Simulation summary

Compound	Space group	Case	Functional	Remark	Theoretical band gap [eV]
TlPrCdSe3	Cmcm	-	HSE	doubtful	2.40
Ni1 Pt2 Ru3	R3m	with the lattice vectors of Pt2NiAl3	r²SCAN+rVV10	-	0.00
Ba1 Ge2 Mn2	I4/mmm	under biaxial strain of +2% in the (001) plane, other dimensions fixed	r²SCAN	-	0.00
MgZn4Se4Te	Imm2	-2.4% biaxial strain in the (001) plane	GGA-PBEsol	-	1.07